DFT results

With ωB97M-V/SMD//B3LYP-D4 with no outer waters, we obtain for the uncharged aqueous species [TeCl(OH)₃(H₂O)₂] (distorted octahedral singlet complex) a Wiberg index for the tellurium–chlorine bond of 0.33, a lowest Te–OH Wiberg bond index of 0.68, a highest WBI among the Te–OH bonds of 0.73 and a Wiberg bond index between tellurium and the aqua ligand of 0.09.